DFT results

Fe3Ni2 [C2/m], -0.75% uniaxial strain along [001] / DFT (PBE) / net magnetic moment μ 1.80 μB per atom [lab value: unstrained Fe0.6Ni0.4 (alloy, Fm-3m): saturation moment per atom 1.82 μB]
rhombohedral CdMnSeTe [#160], spin-polarized, FM / DFT (r2SCAN) / net magnetic moment μ 1.25 μB per atom
tetragonal CaFe2O6Sr [#123] / DFT (PBE) / net magnetic moment μ 0.71 μB per atom
NiWO4 [P2/c], -1% biaxial strain in the (100) plane / PET-OMat-S (machine-learned potential) / energy relative to the unstrained structure 1.791 meV/atom / mean in-plane stress (negative in compression) -2.562 GPa
CdS [P63mc] / DFT (PBEsol) / directionally averaged hole effective mass (harmonic mean) 0.285 mₑ [lab value: CdS (wurtzite, zincblende): hole mass 0.8 m_e (300 K)]
cubic AlCo [#198] / DFT (r2SCAN) / volumetric mass density 5.996 g/cc / average nearest-neighbor distance 2.358 Å / lattice parameter a 4.566 Å / Co-site bond length averaged over the 7 nearest neighbours 2.447 Å [lab value: AlCo (B2, Pm-3m): density 6.14 g/cm³ (from lattice parameters)]
orthorhombic Fe5Ni5Y2 [#38] / MACE-MPA-0 (machine-learned potential) / lowest zone-center optical phonon frequency (negative if imaginary) 87.52 1/cm
damiaoite (In2Pt), 2 GPa / DFT-LDA / near-Fermi-level density of states (DOS, window half-width ≈ 0.2 eV) 0.375 states/eV per atom / Fermi velocity averaged over the Fermi surface 11.45 10⁵ m/s
tetragonal SrC2 [I4/mmm] / DFT (PBE) / low-frequency dielectric constant 10.2
tetragonal GaIn2N4Y [#139] / MACE-MPA-0 (machine-learned potential) / average volume per atom 12.8 Å³/atom
orthorhombic Mn5Pt2Re [#38], ε_[001] = -2.4%, uniaxial / DFT (PBEsol) / longest Pt bond length in the first coordination shell 2.658 Å / mean ε_trans 0.647 %
BaHfO2 [R3m] / SevenNet-0 (machine-learned potential) / bulk modulus B0 79 GPa
monoclinic Br2Mn [#12], under biaxial strain of -0.8% in the (001) plane / MS2 / maximum local spin moment 4.472 μB [lab value: unstrained Br2Mn (CdI2 type, P-3m1): ordered moment 5 μB (for Mn)]
zinc-blende CGe [#216], ε_[111] = +3.6%, uniaxial / PBE+D3(BJ) (remark: without LO-TO splitting) / highest Γ-point phonon frequency 652 1/cm
tetragonal As2F2OSr2Ti2 [#139] / DFT (PBEsol) / average volume per atom 17.2 Å³/atom
AsI3, sheet / HSE06@PBE / ionization energy 6.49 eV
Pt3PdGe2Si2 [Pm], +1.5% biaxial strain in the (010) plane / PET-MAD-S 1.6 (machine-learned potential) / average volume per atom 15.9 Å³/atom
rock-salt TeY / LAK / near-Fermi-level density of states (DOS, window half-width ≈ 0.2 eV) 0.587 states/eV per atom / Fermi velocity averaged over the Fermi surface 7.910 10⁵ m/s
HfRh3 [Pm-3m], at 20 GPa / DFT-LDA / near-Fermi-level density of states (DOS, window half-width ≈ 0.2 eV) 0.769 states/eV per atom / Fermi velocity averaged over the Fermi surface 4.837 10⁵ m/s
orthorhombic FeMnNi2 [#25] / MEAM (force field) / Voigt–Reuss–Hill shear modulus 55.74 GPa / isotropic Young's modulus in the Voigt–Reuss–Hill (VRH) scheme 150.8 GPa / ν_VRH 0.353 / longitudinal sound velocity vl (polycrystalline) 5.475 km s⁻¹ / polycrystalline transverse sound velocity 2.612 km s⁻¹ / θD^el 386.5 K
tetragonal NbO6Pb2Sc [#123] / PET-OMAD-S (machine-learned potential) / average volume per atom 13.3 Å³/atom
hexagonal MnS [#194] / DFT (PBEsol) (remark: not the ground state) / net magnetic moment μ 1.00 μB per atom
double perovskite AgAsCl6Cs2 / SevenNet-0 (machine-learned potential) (remark: without LO-TO splitting) / highest Γ-point phonon frequency 253 1/cm
Ge3Si3N8 [P-6] / DFT (PBEsol) (remark: doubtful) / directionally averaged hole effective mass (harmonic mean) 4.785 mₑ
monoclinic Mn3NiTe4 [#12] / HSE03 / maximum local spin moment 4.359 μB
cubic SbTi [#225] / DFT (r2SCAN) / volumetric mass density 6.452 g/cc / average nearest-neighbor distance 2.795 Å / lattice parameter a 5.589 Å / minimum distance from Ti to any other atom 2.795 Å
Be2LuN2Cl [P-6m2] / DFT (PBE) (remark: without LO-TO splitting) / highest Γ-point phonon frequency 807 1/cm
Zn8S7Se [P3m1], +1.5% biaxial strain in the (0001) plane, other dimensions held / DFT (PBEsol) / theoretical minimum vertical band gap 1.551 eV
tetragonal ordered ZnS0.5Se0.5 [#115] / DFT (PBEsol) / total-energy difference E − E_Cm 3.71 meV/atom
trigonal GaNaOS [#156] / SevenNet-l3i5 (machine-learned potential) / lowest zone-center optical phonon frequency (negative if imaginary) -37.63 1/cm
trigonal Bi3Ni2 [#164], constrained to the Ni2In3 lattice / DFT (PBE) / theoretical bandgap 0.00 eV
cubic CdNi2Ru [#225] / SevenNet-l3i5 (machine-learned potential) / lowest zone-center optical phonon frequency (negative if imaginary) 105.0 1/cm